| Crystal | Symmetry | Case | experiment | Method | Remark | Electron affinity (EA) [eV] |
|---|---|---|---|---|---|---|
| zincblende magnesium telluride | - | (110) surface, film thickness 9.2 Å | - | r²SCAN | - | 2.9 |
| CdHgSTe | No. 156 | (11-20) surface, film thickness 6.6 Å | - | PBEsol | - | 4.2 |
| GeBi2Te4 | No. 166 | 2D sheet, 2 layers thick | - | rVV10 | - | 4.5 |
| alpha-PbO2-type germanium(IV) oxide | No. 60 | (001) surface, film thickness 7.3 Å | - | PBE | - | 5.3 |
| rock-salt BaSe | Fm-3m | (001) surface, 9.9 Å film | BaSe (cubic, Fm-3m): electron affinity 0.95 eV (298 K) | PBEsol | - | 2.4 |
| Be3ZnS2Te2 | No. 160 | (11-20) surface, film thickness 3.8 Å | - | r²SCAN | - | 2.6 |
| ordered ZnS0.5Te0.5 | No. 156 | (11-20) surface, film thickness 8.1 Å | - | PBEsol | - | 3.5 |
| Bi2Sb2S3Te3 | No. 8 | 2D sheet, 2 layers thick | - | r2SCAN+rVV10 | doubtful | 4.7 |
| chalcopyrite CuTlSe2 | - | (110) surface, film thickness 6.2 Å | - | HSE06 | - | 4.6 |
| 3R-moly disulfide | No. 160 | 2D sheet, 3 layers thick | MoS2 (P63/mmc): electron affinity 4 eV | LDA | doubtful | 4.6 |
| yttrium(III) nitride | - | (001) slab, thickness t ≈ 12 Å | - | LDA | - | 3.4 |
| tin difluoride | No. 92 | (001) surface, film thickness 19.3 Å | - | PBE | - | 2.6 |
| ordered InP0.5Sb0.5 | No. 160 | (11-20) surface, film thickness 8.9 Å | - | PBE | - | 4.0 |
| InGaSSe | No. 160 | 2D sheet, layer count 1 | - | r2SCAN+rVV10 | doubtful | 4.3 |
| lithium hexafluorostannate | No. 162 | (10-10) surface, film thickness 8.7 Å | - | PBE | - | 3.6 |
| bismuth oxysulphide | No. 139 | (101) surface, film thickness 3.6 Å | - | PBE+D3(BJ) | - | 3.3 |